Calculated properties

According to r²SCAN, a Mo-on-Cu substitution in 3R-YCuO2 (1 out of 13) has a net spin magnetization integrated over the cell of 5 μ_B.

According to r²SCAN, a Pt-on-Au substitution (next to 9 Au, 1 La and 4 Zn) in monoclinic Au7 La1 Zn5 in C2 (1 out of 14) has an a-axis lattice constant of 10.49 angstrom, a b of 9.161 angstrom, a lattice constant c of 5.292 angstrom, an avg. dopant–NN distance (14 neighbors) of 3.035 angstrom and a ΔV/V (per-atom volumes) of -0.577 %.

At the PBEsol level, a neutral Sb vacancy (site 1 of 4) in GaAl3Sb4 in P3m1 (32-atom cell, from the pure elements) shows a formation energy of 3.2 eV.

At the r²SCAN level, a (101)-oriented film of Hf1 Pt2 (~13 Å thick ({301} of the parent tetragonal lattice), outermost Pt replaced by Cu) shows an electronic density of states near the Fermi level (within about 0.2 eV) of 0.438 states/eV per atom.